Q: What does r2SCAN-L give for CaPdTe in F-43m?
A: The volume is 24.7 Å³/atom.

Task: estimate the r2SCAN meta-GGA result for antiperovskite Mn$_3$PtN in Pm-3m, cubic (remark: not the ground state; without LO-TO splitting).
Answer: highest zone-center phonon frequency 599 cm-1

Task: estimate the r2SCAN+D4 result for Li$_2$MgCl$_2$Br$_2$ in Cmmm, orthorhombic.
Answer: mean electron effective mass 0.34 m_e

Task: estimate the HSE06 hybrid DFT result for AuLaO$_2$ in R-3m, rhombohedral.
Answer: calculated band gap 3.76 eV